Computed values

Calculations on a free-standing rock-salt (Fm-3m) GaN(110) slab with 3 cation layers (before adsorption) with LDA on r²SCAN+rVV10 geometries (remark: not checked against measurements) yield an energy of the crystal that it was cut from relative to the bulk wurtzite (P63mc) phase of 872.5 meV per cation.